* Pm-3m KMgF3(100) on F-43m AlP(100): r2SCAN+rVV10 with HSE06 band edges valence offset (film less substrate) -4.69 eV, conduction offset (film less substrate) 2.84 eV
* Ga$_{2}$O$_{3}$(100) (C2/m)/Ga$_{4}$GeO$_{8}$(001) (C2/m) heterojunction: r2SCAN+rVV10 with HSE06 band edges valence offset (film less substrate) -0.176 eV, conduction offset (film less substrate) -0.256 eV
* NaCl(100) (Fm-3m)/MoSe$_{2}$(0001) (P6$_{3}$/mmc) heterojunction: r2SCAN+rVV10 with HSE06 band edges valence offset (film less substrate) -2.22 eV, conduction offset (film less substrate) 3.06 eV
* Ag$_{3}$AsS$_{4}$(110) (Pmn2$_{1}$)/TiS$_{3}$(001) (P2$_{1}$/m) heterojunction: r2SCAN+rVV10 with HSE06 band edges valence offset (film less substrate) 0.0387 eV, conduction offset (film less substrate) 0.541 eV